Computed values

Within r2SCAN+rVV10, RuO4 adsorbed on GaN(0001), with NH2 on three in four of the top Ga atoms and NH3 on the rest (coverage 0.95 per nm², intact) (remark: the gap nearly closes, so it's sensitive to the cell and method; the slab has an unscreened polarization field) is found to have a shortest non-bonded adsorbate Ru to surface N distance of 3.18 Å and a largest change in ruthenium-oxygen bond length on adsorption of 0.008 Å.